Formula & Space group & System & Method & Remark & Result \\
\hline
Dy2ZrS5 & Pnma & (001) surface, ending in S over 3 S, from the bulk band edges & DFT-HSE06 & 4f levels left out & conduction band minimum below the vacuum level 4.6 eV \\
monoclinic AuAgCl$_{4}$ & C2/c, No. 15 & Sr on the Ag site & r2SCAN+rVV10 with HSE06 band edges & further charges may be stable & N$_{unpaired}$ (q = +1) 0.00; N$_{unpaired}$ (q = 0) 1 \\
bulk 2H-WSe$_{2}$ & - & migration of the Si interstitial, q=+2 & DFT-r2SCAN & this method missed its lab check & diffusion barrier in the (0 0 1) plane 1.14 eV \\
Hf$_{0.25}$Ti$_{0.75}$O$_{2}$ & Pbca, No. 61 & chemically disordered alloy & DFT-r2SCAN & - & cell volume per atom 11 Å3/atom \\